AgMgBeAlTe4 (space group P3m1)
functional: r2SCAN+rVV10
volume per atom: 28 Å³/atom

HfTiO4 (space group Pmma)
functional: r2SCAN
volume per atom: 13 Å³/atom